| formula | space group | theory | result |
|---|---|---|---|
| WSe3 | P6/mmm, #191 | PET-OMAD-S (machine-learned potential) | elastic stiffness constant C44 9.94 GPa; VRH Poisson's ratio 0.310; polycrystalline longitudinal sound velocity 4.237 km s⁻¹; speed of sound (shear waves, polycrystal) 2.224 km s⁻¹; Debye temperature ΘD from the average sound velocity 234.6 K |
| W4VN5 | I4/m | SevenNet-l3i5 (machine-learned potential) | elastic stiffness constant C44 62.00 GPa; VRH Poisson's ratio 0.420; polycrystalline longitudinal sound velocity 5.036 km s⁻¹; speed of sound (shear waves, polycrystal) 1.868 km s⁻¹; Debye temperature ΘD from the average sound velocity 292.0 K |
| Mg4CuS5 | I4/mmm, #139 | SevenNet-0 (machine-learned potential) | elastic stiffness constant C44 34.56 GPa; VRH Poisson's ratio 0.292; polycrystalline longitudinal sound velocity 6.060 km s⁻¹; speed of sound (shear waves, polycrystal) 3.283 km s⁻¹; Debye temperature ΘD from the average sound velocity 422.3 K |
| Zr6AlSiC4 | P-6m2, #187 | PET-OMat-S (machine-learned potential) | elastic stiffness constant C44 101.8 GPa |